compound	case	method	remark	result
Si(001)/SiO2 interface, model 3	Si dangling bond (backed by three Si, a model of the Pb1 centre) near the interface, 1.0 Å into the Si from interface 1, total charge 0, reaction: Si• + H2 → Si-H + H	HSE06 + transition-state theory with a kT/h prefactor	one path at one site in one model; this method missed its lab check	log₁₀ of the forward reaction rate (s⁻¹) including zero-point energy at 125 °C -0.9; log₁₀ of the forward reaction rate (s⁻¹) including zero-point energy at 400 °C 5.0; decadic logarithm of the ZPVE-corrected rate constant of the reverse reaction in s⁻¹ at 125 °C 10.9; decadic logarithm of the ZPVE-corrected rate constant of the reverse reaction in s⁻¹ at 400 °C 12.0
a C dangling bond (backed by three C, a C on a Si site of the top layer) near the interface of SiO2 on the polar faces of 4H-SiC (model 4)	0.9 Å into the 4H-SiC from interface 1, the Si face, (0001), of 4H-SiC against SiO2, total charge 0, reaction: C-H + H2O → C-OH + H2	HISS + transition-state theory with a kT/h prefactor	one path at one site in one model; not checked against measurements	log₁₀ of the forward reaction rate (s⁻¹) including zero-point energy at 125 °C -50.1; log₁₀ of the forward reaction rate (s⁻¹) including zero-point energy at 400 °C -24.1